- Pt3ZnO6 (No. 65), +1.5% uniaxial strain along [100], other dimensions held: GGA-PBEsol energy relative to the unstrained cell 2.474 meV/atom, uniaxial stress, positive in tension 5.146 GPa
- lacunar spinel Mo4GaSe8, -2.4% biaxial strain in the (110) plane: MACE-MPA-0 (machine-learned potential) energy relative to the unstrained cell 10.60 meV/atom, mean in-plane stress, positive in tension -3.483 GPa
- HfGeO4 (No. 31), +0.8% biaxial strain in the (001) plane: PET-MAD-S 1.6 (machine-learned potential) energy relative to the unstrained cell 0.624 meV/atom, mean in-plane stress, positive in tension 0.707 GPa
- ordered Si0.5Ge0.5 (No. 51), -3% biaxial strain in the (100) plane: rSCAN energy relative to the unstrained cell 25.11 meV/atom, mean in-plane stress, positive in tension -6.434 GPa
- hcp Re, -1.6% uniaxial strain along [1-100]: EAM (force field) energy relative to the unstrained cell 5.161 meV/atom, uniaxial stress, positive in tension -6.943 GPa
- CdIn2Se4 (No. 111), +6.75% shear strain between [110] and [001]: PET-OMAD-S+D3(BJ) (machine-learned potential) energy relative to the unstrained cell 8.912 meV/atom, shear stress 1.573 GPa
- ScCu2InO4 (No. 12), -4.5% biaxial strain in the (010) plane, other dimensions held: SevenNet-l3i5 (machine-learned potential) energy relative to the unstrained cell 68.47 meV/atom, mean in-plane stress, positive in tension -19.71 GPa
- alpha-PbO (No. 129), -1% biaxial strain in the (001) plane: DFT-LDA energy relative to the unstrained cell 1.636 meV/atom, mean in-plane stress, positive in tension -1.352 GPa
- BaSrZr2O6 (No. 38), +1.5% shear strain between [010] and [001]: SevenNet-l3i5+D3(BJ) (machine-learned potential) energy relative to the unstrained cell 0.409 meV/atom, shear stress 1.076 GPa
- alpha-PbO2-type SnO2 (No. 60), -2.25% uniaxial strain along [100]: vdW-DF-cx energy relative to the unstrained cell 2.483 meV/atom, uniaxial stress, positive in tension -2.795 GPa
- ZnSnO3 (No. 12), -0.8% biaxial strain in the (100) plane: GGA-PBE energy relative to the unstrained cell 0.958 meV/atom, mean in-plane stress, positive in tension -1.352 GPa
- CdMnO2 (No. 166), -1.2% biaxial strain in the (0001) plane: SevenNet-l3i5 (machine-learned potential) energy relative to the unstrained cell 2.013 meV/atom, mean in-plane stress, positive in tension -2.154 GPa
- BaSrPb2O6 (No. 44), +3% shear strain between [100] and [010]: PET-MAD-S 1.6 (machine-learned potential) energy relative to the unstrained cell 1.736 meV/atom, shear stress 1.217 GPa
- Pt2NCl (P-4m2), +1.6% biaxial strain in the (001) plane, other dimensions held: GGA-PBE energy relative to the unstrained cell 5.528 meV/atom, mean in-plane stress, positive in tension 3.663 GPa
- thortveitite-type Mg2As2O7, +1.5% biaxial strain in the (010) plane: GGA-PBE energy relative to the unstrained cell 2.800 meV/atom, mean in-plane stress, positive in tension 2.438 GPa
- ScAlN2 (C2/m), +2% biaxial strain in the (001) plane: GGA-PBEsol energy relative to the unstrained cell 10.74 meV/atom, mean in-plane stress, positive in tension 8.566 GPa